Crystal & Functional & Remark & Closest Ti separation at the energetically most favourable adsorption site [angstrom] & Adatom z coordinate at its ground-state site, with the clean surface's topmost atom at z = 0 [angstrom] & Bader charge q in the most favorable site [e] & abs(m_s) of the adatom from Hirshfeld partitioning, lowest-energy adsorption site [μB] \\
\hline
single W adatom on the Cu_0.75Ti_0.25 top layer of Cu(100) & PBEsol & the adatom is metastable, as it's lower once it enters or rearranges the surface; the added element's arrangement is assumed & 2.22 & 1.30 & -0.08 & 0.04 \\